Computed values

DFT (r2SCAN) predicts that NbAl in Cmmm has a density of states within about 0.2 eV of the Fermi level of 0.429 states/eV per atom, a mean Fermi velocity of 5.607 10⁵ m/s, a shear modulus (Hill average) of 74.01 GPa, a Young's modulus (Hill average) of 191.3 GPa, a Poisson's ratio (Hill average) of 0.292 and a longitudinal speed of sound in a polycrystal of 6.530 km/s.
PET-MAD-S 1.6 (machine-learned potential) gives PbSnSeTe in P4/mmm, no. 123 (uniaxially strained by -1.5% along [100]) a volume of 31.3 Å³/atom.
DFT (LDA) predicts that BePbF4 in Pnma, no. 62 (P = 0.5 GPa) (remark: doubtful) has a hole mass (harmonic mean over directions) of 2.761 m_e.
DFT (r2SCAN) predicts that Mo9PtNiCu in P4mm, no. 99 ((001) biaxial strain, ε = +2.4%) has a density of states within about 0.4 eV of the Fermi level of 0.773 states/eV per atom, an energy relative to the unstrained cell of 7.450 meV/atom and a mean in-plane stress, positive in tension of 3.138 GPa.